Relaxed structures from a DFT study of the reaction NH2* → NH* + H* (decomposition of an adsorbed fragment; the group's H moves to a surface N atom that is three or more bonds from its site, and its N atom bonds to a surface In atom that is two bonds from its site) at two bonded surface atoms (In-NH2 and N-H) on otherwise clean InN(10-10)

They can include metastable forms and reference structures, such as a clean host or a free molecule. Learned potentials proposed many of the starting structures, and made any amorphous part.

A slab (H19In48N49), relaxed in r2SCAN+rVV10 with the first 48 atoms held:
116
Lattice="14.1508 0 0 0 11.4112 0 0 0 25" pbc="T T F"
H 0 5.147 6
H 3.538 5.147 6
H 7.075 5.147 6
H 10.613 5.147 6
H 0 10.852 6
H 3.538 10.852 6
H 7.075 10.852 6
H 10.613 10.852 6
H 0 2.487 6.701
H 3.538 2.487 6.701
H 7.075 2.487 6.701
H 10.613 2.487 6.701
H 0 8.193 6.701
H 3.538 8.193 6.701
H 7.075 8.193 6.701
H 10.613 8.193 6.701
In 0 0 7.658
In 3.538 0 7.658
In 7.075 0 7.658
In 10.613 0 7.658
N 0 2.165 7.658
N 3.538 2.165 7.658
N 7.075 2.165 7.658
N 10.613 2.165 7.658
In 0 5.706 7.658
In 3.538 5.706 7.658
In 7.075 5.706 7.658
In 10.613 5.706 7.658
N 0 7.87 7.658
N 3.538 7.87 7.658
N 7.075 7.87 7.658
N 10.613 7.87 7.658
In 1.769 2.853 8.68
In 5.307 2.853 8.68
In 8.844 2.853 8.68
In 12.382 2.853 8.68
N 1.769 5.018 8.68
N 5.307 5.018 8.68
N 8.844 5.018 8.68
N 12.382 5.018 8.68
In 1.769 8.558 8.68
In 5.307 8.558 8.68
In 8.844 8.558 8.68
In 12.382 8.558 8.68
N 1.769 10.723 8.68
N 5.307 10.723 8.68
N 8.844 10.723 8.68
N 12.382 10.723 8.68
N 1.749 2.126 10.679
N 5.322 2.127 10.68
N 8.827 2.148 10.727
N 12.405 2.145 10.73
In 8.846 5.646 10.74
In 12.388 5.642 10.748
In 1.75 5.653 10.73
In 5.318 5.668 10.717
N 1.757 7.829 10.699
N 5.322 7.839 10.7
N 8.841 7.83 10.707
N 12.383 7.828 10.704
In 1.758 11.365 10.731
In 5.307 11.366 10.73
In 8.847 11.375 10.737
In 12.389 11.372 10.742
In 3.533 2.856 11.635
In 10.619 2.843 11.711
N 3.551 5.016 11.731
In 3.535 8.53 11.675
In 10.616 8.55 11.695
In 7.08 8.566 11.697
In 14.146 8.552 11.704
N 3.535 10.669 11.719
In 0.041 2.833 11.774
In 7.037 2.828 11.753
N 0.005 4.989 11.784
N 7.062 4.989 11.774
N 10.608 5 11.78
N 0 10.71 11.787
N 7.077 10.72 11.777
N 10.614 10.707 11.768
N 3.525 2.112 13.587
N 10.616 2.125 13.805
In 3.467 5.651 13.803
In 7.106 5.66 13.837
N 0.007 7.798 13.783
N 3.553 7.809 13.771
N 7.055 7.818 13.793
N 10.609 7.819 13.783
In 3.512 11.396 13.788
N 0.089 2.141 13.886
N 7.003 2.16 13.874
In 0.035 5.626 13.913
In 10.621 5.66 13.899
In 0.013 11.395 13.912
In 7.078 11.405 13.889
In 10.62 11.377 13.886
In 1.773 8.704 14.529
In 8.84 8.713 14.534
In 12.393 8.7 14.533
In 5.292 8.769 14.508
In 8.831 2.995 14.564
In 12.419 2.987 14.569
In 5.146 2.77 14.794
In 1.933 2.913 14.806
N 5.292 4.932 14.759
N 8.833 5.025 14.845
N 12.386 5.013 14.834
N 1.795 10.722 14.826
N 8.841 10.733 14.826
N 12.387 10.72 14.83
N 5.278 10.784 14.804
N 1.796 4.994 14.853
H 5.264 5.264 15.725
N 3.585 2.488 16.373
H 3.574 1.529 16.719
H 3.589 3.091 17.191

A slab (H19In48N49), relaxed in r2SCAN+rVV10 with the first 48 atoms held:
116
Lattice="14.1508 0 0 0 11.4112 0 0 0 25" pbc="T T F"
H 0 5.147 6
H 3.538 5.147 6
H 7.075 5.147 6
H 10.613 5.147 6
H 0 10.852 6
H 3.538 10.852 6
H 7.075 10.852 6
H 10.613 10.852 6
H 0 2.487 6.701
H 3.538 2.487 6.701
H 7.075 2.487 6.701
H 10.613 2.487 6.701
H 0 8.193 6.701
H 3.538 8.193 6.701
H 7.075 8.193 6.701
H 10.613 8.193 6.701
In 0 0 7.658
In 3.538 0 7.658
In 7.075 0 7.658
In 10.613 0 7.658
N 0 2.165 7.658
N 3.538 2.165 7.658
N 7.075 2.165 7.658
N 10.613 2.165 7.658
In 0 5.706 7.658
In 3.538 5.706 7.658
In 7.075 5.706 7.658
In 10.613 5.706 7.658
N 0 7.87 7.658
N 3.538 7.87 7.658
N 7.075 7.87 7.658
N 10.613 7.87 7.658
In 1.769 2.853 8.68
In 5.307 2.853 8.68
In 8.844 2.853 8.68
In 12.382 2.853 8.68
N 1.769 5.018 8.68
N 5.307 5.018 8.68
N 8.844 5.018 8.68
N 12.382 5.018 8.68
In 1.769 8.558 8.68
In 5.307 8.558 8.68
In 8.844 8.558 8.68
In 12.382 8.558 8.68
N 1.769 10.723 8.68
N 5.307 10.723 8.68
N 8.844 10.723 8.68
N 12.382 10.723 8.68
N 1.746 2.125 10.672
N 5.33 2.125 10.672
N 8.819 2.154 10.736
N 12.407 2.154 10.736
In 8.843 5.641 10.743
In 12.384 5.64 10.743
In 1.751 5.665 10.716
In 5.324 5.665 10.716
N 1.754 7.836 10.702
N 5.321 7.836 10.702
N 8.842 7.827 10.705
N 12.384 7.827 10.705
In 1.767 11.365 10.731
In 5.308 11.365 10.732
In 8.843 11.381 10.737
In 12.383 11.381 10.738
In 3.538 2.841 11.63
In 10.613 2.845 11.718
N 3.537 5.009 11.718
In 3.538 8.534 11.676
In 10.613 8.549 11.695
In 7.083 8.568 11.698
In 14.143 8.568 11.698
N 3.538 10.668 11.728
In 0.054 2.819 11.786
In 7.021 2.819 11.786
N 0.015 4.983 11.778
N 7.061 4.983 11.778
N 10.613 5.003 11.784
N 7.078 10.722 11.779
N 10.613 10.707 11.765
N 14.149 10.721 11.779
N 3.538 2.132 13.568
In 3.538 0.014 13.803
N 10.613 2.132 13.814
In 3.538 5.624 13.76
In 7.111 5.646 13.847
In 14.116 5.646 13.847
N 0.009 7.805 13.784
N 3.538 7.78 13.775
N 7.066 7.806 13.784
N 10.613 7.818 13.785
In 0.008 0 13.898
In 7.067 0 13.898
N 0.109 2.165 13.91
N 6.966 2.165 13.91
In 10.613 5.656 13.907
In 10.613 11.382 13.881
In 1.781 8.736 14.501
In 5.294 8.736 14.501
In 8.838 8.713 14.536
In 12.388 8.713 14.535
In 8.808 2.977 14.581
In 12.418 2.977 14.581
N 1.774 4.93 14.749
N 5.301 4.931 14.749
N 8.839 5.009 14.848
N 12.387 5.009 14.848
N 1.794 10.743 14.794
N 5.282 10.742 14.794
N 8.839 10.732 14.816
N 12.387 10.732 14.816
In 1.976 2.735 14.94
In 5.099 2.736 14.939
H 1.83 5.25 15.719
H 5.245 5.249 15.719
N 3.538 2.758 16.404
H 3.538 1.978 17.06

A slab (H19In48N49), relaxed in r2SCAN+rVV10 with the first 48 atoms held:
116
Lattice="14.1508 0 0 0 11.4112 0 0 0 25" pbc="T T F"
H 0 5.147 6
H 3.538 5.147 6
H 7.075 5.147 6
H 10.613 5.147 6
H 0 10.852 6
H 3.538 10.852 6
H 7.075 10.852 6
H 10.613 10.852 6
H 0 2.487 6.701
H 3.538 2.487 6.701
H 7.075 2.487 6.701
H 10.613 2.487 6.701
H 0 8.193 6.701
H 3.538 8.193 6.701
H 7.075 8.193 6.701
H 10.613 8.193 6.701
In 0 0 7.658
In 3.538 0 7.658
In 7.075 0 7.658
In 10.613 0 7.658
N 0 2.165 7.658
N 3.538 2.165 7.658
N 7.075 2.165 7.658
N 10.613 2.165 7.658
In 0 5.706 7.658
In 3.538 5.706 7.658
In 7.075 5.706 7.658
In 10.613 5.706 7.658
N 0 7.87 7.658
N 3.538 7.87 7.658
N 7.075 7.87 7.658
N 10.613 7.87 7.658
In 1.769 2.853 8.68
In 5.307 2.853 8.68
In 8.844 2.853 8.68
In 12.382 2.853 8.68
N 1.769 5.018 8.68
N 5.307 5.018 8.68
N 8.844 5.018 8.68
N 12.382 5.018 8.68
In 1.769 8.558 8.68
In 5.307 8.558 8.68
In 8.844 8.558 8.68
In 12.382 8.558 8.68
N 1.769 10.723 8.68
N 5.307 10.723 8.68
N 8.844 10.723 8.68
N 12.382 10.723 8.68
N 1.768 2.138 10.701
N 5.316 2.147 10.699
N 8.826 2.146 10.725
N 12.388 2.136 10.718
In 8.857 5.644 10.742
In 12.377 5.649 10.741
In 1.752 5.665 10.719
In 5.315 5.667 10.715
N 1.756 7.837 10.704
N 5.31 7.839 10.701
N 8.852 7.827 10.705
N 12.385 7.83 10.707
In 1.746 11.376 10.72
In 5.316 11.39 10.705
In 8.866 11.378 10.728
In 12.377 11.366 10.742
In 0.009 2.826 11.742
In 7.057 2.846 11.747
In 10.614 2.835 11.731
In 3.541 2.86 11.673
In 3.527 8.53 11.672
In 7.089 8.535 11.685
In 10.621 8.542 11.719
In 14.14 8.55 11.72
N 3.551 10.688 11.722
N 0.015 4.988 11.784
N 3.538 5.022 11.776
N 7.056 5.006 11.792
N 10.615 4.994 11.799
N 0.004 10.709 11.789
N 7.066 10.705 11.76
N 10.608 10.703 11.793
N 3.573 2.126 13.685
In 3.493 11.403 13.746
N 0.032 2.141 13.846
N 10.596 2.117 13.825
In 7.111 5.722 13.84
In 14.1 5.657 13.845
In 3.555 5.751 13.782
N 0.028 7.814 13.818
N 10.613 7.812 13.806
N 3.583 7.896 13.811
N 7 7.88 13.805
In 7.16 11.398 13.807
N 7.017 2.123 13.864
In 10.618 5.654 13.916
In 10.617 11.368 13.91
In 14.129 11.386 13.891
In 5.306 9.058 14.406
In 8.833 2.992 14.634
In 12.377 2.965 14.641
In 1.772 8.746 14.585
In 8.836 8.664 14.584
In 12.385 8.673 14.621
In 1.844 2.772 14.751
In 5.241 2.834 14.805
N 1.808 4.943 14.776
N 5.295 4.981 14.796
N 1.81 10.793 14.839
N 8.814 5.037 14.852
N 12.395 5.01 14.878
N 8.82 10.706 14.858
N 12.386 10.712 14.857
H 1.792 5.268 15.745
H 5.304 5.322 15.759
N 3.054 2.259 16.708
N 4.278 2.251 16.781
H 2.595 1.973 17.594
